DFT results

TiNiAs (P-62m); DFT (r2SCAN); mean net atomic charge of Ti from Bader analysis: 1.37 e; mean net atomic charge of Ni from Bader analysis: -0.23 e; mean net atomic charge of As from Bader analysis: -1.14 e
Sc5Ni4Cu (P4/mmm, tetragonal); DFT (r2SCAN); interband ε2 at 3 eV: 11; interband ε2 at 5 eV: 9.3
CsThS2F (P21/m); r2SCAN+rVV10; Vzz at the Cs nucleus: -2.09 ×10²¹ V/m²; ηQ(Cs): 0.09; unsigned quadrupole coupling constant (QCC) of Cs: 0.174 MHz; position of the highest-frequency peak in the cesium NQR spectrum: 0.037 MHz; Vzz at the Th nucleus: 20.6 ×10²¹ V/m²; ηQ(Th): 0.33
C16H12 (P2_1/c, monoclinic); r2SCAN+rVV10; modulus of rigidity (G): 4.9 GPa; E: 13.0 GPa; Poisson's ratio: 0.32; crystallographic density Dx: 1.30 g/cm3; inverse volume compressibility: 11.5 GPa; universal anisotropy: 6.0